Calculations on CdTe (+0.8% [110] uniaxial strain) with DFT-HSE06 yield a computed bandgap of 1.54 eV. As measured, unstrained CdTe (F-43m) has a band gap of 1.56 eV (0 K).
Calculations on TiHfCP [P4/mmm] with DFT-r2SCAN yield a computed bandgap of 0.00 eV.